With mBEEF, we obtain for the point defect Ti$_\text{Ta}$ in tetragonal TaIr (#141) (1 in 18) a density of states within about 0.4 eV of the Fermi energy of 0.549 states/eV per atom.
With DFT (LDA), we obtain for monoclinic Zr$_2$Sn$_3$Se$_{10}$ (#12) a harmonic average of the effective mass of holes over crystal directions of 0.370 m0.
Calculations on rhombohedral YScO$_2$ (#166) with DFT (r2SCAN) yield an a-axis length of 3.560 Å and a lattice constant c of 18.27 Å.
Calculations on a sheet of rhombohedral In$_2$ZrI$_6$ (#148) (1 layer) with DFT (LDA) yield a calculated bandgap energy of 1.36 eV.
Calculations on the (001) cubic Mn$_3$CoSi surface (#198) (6.0 Å film) with hybrid DFT (HSE06) yield a net magnetization of 2.60 Bohr magnetons per atom.
Calculations on the (001) surface of Co4AgSe8 (F-43m) (14.9 Å film) with DFT (LDA) (remark: doubtful: it includes the strain energy of another functional's geometry) yield a surface energy γ of 0.51 J m-2.
Calculations on a neutral Ba vacancy (next to 3 N) in Ba6PN2 (P-1) (36-atom cell, from the pure elements) with DFT (r2SCAN) yield a formation energy E$_f$ of 0.84 eV.
With r²SCAN+D3(BJ), we obtain for the point defect O$_\text{F}$ (site 4 of 6) in triclinic Ta$_2$AgF$_{12}$ (#2) (1 in 24) an a-axis length of 5.055 Å, a unit-cell parameter b of 5.427 Å, a lattice constant c of 8.815 Å, a mean distance between the dopant and its 2 nearest neighbours of 1.940 Å and a volumetric strain based on volume per atom of -1.285 %.
Calculations on Ga substituting for Si in monoclinic Cu2SiS3 (Cc) (1 in 6) with DFT (r2SCAN) yield an a-axis length of 6.339 Å, a unit-cell parameter b of 11.12 Å, a lattice constant c of 6.312 Å, a mean distance between the dopant and its 4 nearest neighbours of 2.290 Å and a volumetric strain based on volume per atom of 0.898 %.
With DFT (PBEsol), we obtain for the (10-10) hexagonal Mg$_3$Y$_3$Pd$_2$Au surface (#189) (19.3 Å film) a density of states within about 0.2 eV of the Fermi energy of 0.823 states/eV per atom.
Calculations on B1 CdSe with PBEsol+U+SOC yield a density of states within about 0.4 eV of the Fermi energy of 0.338 states/eV per atom.
With r²SCAN+SOC, we obtain for the (100) surface of La2Sb (P4/nmm) (9.2 Å film) (remark: doubtful: it includes the strain energy of another functional's geometry) a surface energy γ of 0.85 J m-2.